First-principles data

## Ag2 Cr1 O2 (No. 164), ↑↑↓
LDA+U+SOC results
remark: doubtful
E − E(FM start): 39.63 meV per Cr atom

## Cr1 Cu1 S3 Sr1 (No. 11), +−+− spin arrangement
HSE06 results
remark: doubtful: the k-mesh, or the interpolation on it, may be too coarse
E − E(FM start): 25.34 meV per Cr atom